DFT results

Within PBE, Cd2YNbO6 in Cc (on the lattice of Mg2YNbO6) is found to have an electron effective mass m* of 0.83 m_e.
sapphire (Al2O3) was studied in PBE, where its electron effective mass m* equals 0.37 m_e.
rhombohedral Ti2BiLiO6 in R3 (-1% (0001) biaxial strain) was studied in r²SCAN, where its electron effective mass m* equals 1.65 m_e.
Within WC, hexagonal AlBaBO3F2 in P-62c (-0.75% strain applied along the [0001] axis) is found to have an electron effective mass m* of 0.45 m_e.
Within PBE, HfZrGe2O8 in I-4 (+1.6% biaxial strain in the (001) plane, other dimensions held) is found to have an electron effective mass m* of 0.77 m_e.
orthorhombic AlGaPSb in I212121 (under +1.8% shear between [100] and [001]) was studied in PBE, where its electron effective mass m* equals 0.09 m_e.
Within PBE+D3(BJ), orthorhombic GaB5N4P2 in Amm2 (4.5 GPa) is found to have an electron effective mass m* of 0.19 m_e.
Within r²SCAN, tetragonal GaCsF4 in I-4m2 is found to have an electron effective mass m* of 0.60 m_e.
LaYSc2O6 in P4/mmm was studied in r2SCAN+rVV10, where its electron effective mass m* equals 0.63 m_e.
Within PBEsol, rhombohedral Y2La4O9 in R3 (under biaxial strain of +1% in the (0001) plane, other dimensions fixed) is found to have an electron effective mass m* of 1.09 m_e.
Within r²SCAN, trigonal Al3In2BN6 in P3m1 is found to have an electron effective mass m* of 0.26 m_e.
orthorhombic ordered InCl0.25Br0.75 in Cmmm was studied in PBE (remark: doubtful), where its electron effective mass m* equals 0.17 m_e.
monoclinic PbCu2O2 in C2/c (under biaxial strain of -2.25% in the (010) plane, other dimensions fixed) was studied in PBE, where its electron effective mass m* equals 0.40 m_e.
Within PBEsol, tetragonal Zn4GeSiO8 in I-4 is found to have an electron effective mass m* of 0.29 m_e.
Within revPBE+D3(BJ), alpha-NaOH in Cmcm (-1.5% uniaxial strain along [100], other dimensions held) is found to have an electron effective mass m* of 0.52 m_e.
tetragonal Ge2ZrHfO6 in P4/mmm was studied in r²SCAN (remark: doubtful), where its electron effective mass m* equals 0.30 m_e.
rhombohedral ordered Ge0.7Si0.3 in R3m was studied in PBE (remark: doubtful), where its electron effective mass m* equals 0.13 m_e.
rhombohedral AlInO3 in R3c was studied in revPBE, where its electron effective mass m* equals 0.29 m_e.
PbGeO2 in Cm (on the lattice of SnGeO2) was studied in LDA, where its electron effective mass m* equals 0.51 m_e.
HfTiS4 in Pmmn was studied in PBE, where its electron effective mass m* equals 1.37 m_e.
Within RPBE, tetragonal Zr2LaNaO6 in I-42m (remark: doubtful) is found to have an electron effective mass m* of 1.24 m_e.
Within PBE, ZrSiO4 in Pmc21 (remark: doubtful) is found to have an electron effective mass m* of 1.51 m_e.
Within r²SCAN, monoclinic Mn3Nb3Li4Te2O16 in Cm (+1.2% strain applied along the [010] axis) (remark: not the ground state) is found to have an electron effective mass m* of 2.30 m_e.
Within PBEsol, monoclinic TiZr2HfO8 in Pm (under biaxial strain of +3% in the (001) plane, other dimensions fixed) is found to have an electron effective mass m* of 1.27 m_e.
Within r²SCAN, monoclinic GeSn2N4 in P21/m (+1.5% strain applied along the [001] axis) is found to have an electron effective mass m* of 0.15 m_e.
Experiment gives CdS (phase not stated) an electron mass of 0.21 m_e (weighted average over directions). cubic CdS in F-43m was studied in RPBE+D3, where its electron effective mass m* equals 0.13 m_e.
Within PBEsol, BiIn3O6 in R3 (+1% biaxial strain in the (0001) plane) is found to have an electron effective mass m* of 0.79 m_e.
Within PBE, Sn4SSe7 in C2 (on the lattice of Ge4SSe7) is found to have an electron effective mass m* of 0.19 m_e.
A two-dimensional crystal of TlI (strained +0.5% along both in-plane axes) was studied in LDA, where its electron effective mass m* equals 0.21 m_e.
CsH2SbO4 in P21 was studied in mBJ, where its electron effective mass m* equals 1.03 m_e.
2H-WTe2 in P63/mmc was studied in LDA, where its electron effective mass m* equals 0.46 m_e.
arsenopyrite FeAsS was studied in PBEsol, where its electron effective mass m* equals 2.72 m_e.